{"formula": "WO(CH₃O)₂F₂···CH₃OH precursor complex on the gas-phase protolysis pathway to WO(CH₃O)₃F + HF", "case": "multiplicity: singlet", "xc": "PBE0-D3(BJ)//ωB97X-D3(BJ)", "remark": "not checked against measurements", "relative enthalpy at 298 K (vs. separated reactants) [kJ mol⁻¹]": -61.7}
{"formula": "RuTi", "sg": "#221", "case": "vacancy-mediated migration of Sc, from substitutional Sc on the Ru sublattice plus an Ru vacancy, the most stable pair having Sc on an Ti site", "xc": "RPBE on r2SCAN geometries", "remark": "the same calculation in r2SCAN missed its lab check; a structure wasn't relaxed in its final electronic state; may not be converged with the cell's size; an upper bound", "activation energy for diffusion with a frozen-in vacancy concentration [eV]": 3.57}